Calculated properties

Task: estimate the r²SCAN+rVV10 result for an isolated slab with 4 metal-atom layers built from bulk ferroelectric Pca21 ZrO2 in the (001) orientation ([001] polar axis, 1×2 in-plane supercell, 1 extra O²⁻ on the positive surface and 1 missing from the negative surface per 53 Å²) (remark: the same calculation in HSE06 missed its lab check; it may have no barrier to the lower form; only metastable; the k-mesh can miss a band edge).
Answer: bulk-referenced IP on the positive side of the polarization 7.06 eV and bulk-based ionization potential (IP) of the negative polar face 7.92 eV